DFT results

Formula	Space group	Method	Result
PtPdMg<sub>6</sub>	R-3m, No. 166	r²SCAN	absorption of a small sphere in water (400 to 700 nm) 21 μm²/μm³; absorption of a small sphere in water (700 to 1350 nm) 4.0 μm²/μm³
Mg<sub>10</sub>TiSnO<sub>20</sub>B<sub>4</sub>	C2/m, No. 12	r2SCAN shifted to the HSE06 gap	refractive index at long wavelengths 1.73; electronic permittivity 3.00; refractive index at 589 nm 1.75; birefringence at long wavelengths 0.045; birefringence at 589 nm 0.049; Abbe number 50
BaLi<sub>2</sub>Br<sub>4</sub>	I-42d, No. 122	r2SCAN+rVV10	quadrupole coupling size (Ba) 30.9 MHz; highest NQR line (Ba) 15.5 MHz; field gradient Vzz (Br) 7.99 ×10²¹ V/m²; field gradient's asymmetry (Br) 0.69; quadrupole coupling size (Br) 59.6 MHz; highest NQR line (Br) 32.1 MHz
HfInCuS<sub>3</sub>	Cmcm, No. 63	r²SCAN	volume 21 Å³/atom